Calculated properties

With DFT-r2SCAN, we obtain for the (1 1 1) surface of DyTl (Pm-3m, #221) a work function of 3.65 eV.
With r2SCAN+rVV10, we obtain for the (1 0 0) surface of MnAsSe4 (C2/m, #12) a work function of 5.53 eV.
With DFT-r2SCAN, we obtain for the (10-13) surface of MgPdAl (P63/mmc, #194) a work function of 3.95 eV.
Calculations on the (1 1 2) surface of Er2Os (Pnma, #62) with DFT-r2SCAN yield a work function of 3.35 eV.
Calculations on the (101) surface of Ba4Pt (P2/m) with r2SCAN+rVV10 yield a work function of 2.44 eV.
With DFT-r2SCAN, we obtain for the (21-30) surface of Zr5BSb3 (P63/mcm) a work function of 4.11 eV.
Calculations on the (0 1 3) surface of HfCuSi (Pnma, #62) with DFT-r2SCAN yield a work function of 4.21 eV.
Calculations on the (0 1 0) surface of Th5AsS4 (Immm, #71) with DFT-r2SCAN yield a work function of 2.34 eV.